Simulation summary

According to HSE06, the point defect Pt_Pd (next to 4 Mg and 8 Pd) in tetragonal MgCoPd6 in P4/mmm (1 in 24) has a density of states within about 0.4 eV of the Fermi level of 0.513 states/eV per atom, a spin polarisation near the Fermi level of -41.73 %, a net spin moment of the cell of 15.55 μB and a largest spin moment on one atom of 2.555 μB.
At the r²SCAN+rVV10 level, Zn substituting for Pt in Pt2NiAl3 in P-4m2 (1 in 8) (remark: doubtful: it includes the strain energy of another functional's geometry) shows a substitution energy of 2.27 eV.
At the HSE06 level, a (110) surface slab of LaYRuCu (about 7 Å thick, with Ni for the outermost Cu) shows a work function of 3.14 eV.
At the HISS level, monoclinic K2CdSnS4(100) surface in C2 (10.6 Å film) shows a theoretical smallest direct gap of 3.407 eV.
At the rVV10 level, the point defect W_Ta⁰ (site 1 of 2) in orthorhombic Ta2NbWS8 in Pmm2 (24-atom cell, from the pure elements) shows a formation energy of 0.79 eV.
At the HISS level, orthorhombic URuB4(010) surface in Cmmm (4.7 Å film) shows a work function of 3.87 eV.
According to r2SCAN, Sc substituting for Ti (10-fold site) in Ti3Co5 in Cmmm (1 in 12) (remark: doubtful: the cell isn't fully relaxed) has a substitution energy of -0.29 eV.
At the r2SCAN level, hexagonal Pd2AgZn6(10-10) surface in P-62m (19.2 Å film) shows a work function of 4.65 eV.
According to r²SCAN+D3(BJ), the point defect Ga_Sn in trigonal HfSnS2Se2 in P-3m1 (1 in 4) has a substitution energy of 0.74 eV.
At the LDA level, a neutral Pt vacancy (12-fold site) in Pt5InBi in P4/mmm (28-atom cell, from the pure elements) (remark: doubtful: it includes the strain energy of another functional's geometry) shows a formation energy of 0.99 eV.
According to rVV10, the point defect Ta_Ga in rhombohedral GaS in R-3m (1 in 14) has a theoretical gap between filled and empty levels of 0.259 eV.
According to r2SCAN, the point defect Zn_Cd (site 5 of 6) in monoclinic Cd6Se5Te in Pm (1 in 12) has a substitution energy of -0.03 eV.
At the PBEsol level, a neutral Rb vacancy in Rb2PdF3Br in Amm2 (28-atom cell, from the pure elements) shows a formation energy of 4.11 eV.
According to LDA, the (010) surface of Ca2PF in Pmmn (8.5 Å film) has an electron affinity of 1.18 eV.
At the r2SCAN level, Ba8Pt3Pd2 in C2/m shows a lattice constant a of 14.90 Å, a lattice constant b of 9.149 Å, a lattice constant c of 7.749 Å, a density of 5.962 g/cm³, a mean distance to the nearest neighbour of 3.124 Å and a β of the conventional cell of 90.02 °.
According to HISS, orthorhombic InSn(001) surface in Pmmn (13.4 Å film) has a theoretical band gap of 0.00 eV. As measured, bulk InSn (phase not stated) has a band gap of 0 eV (a metal, no gap).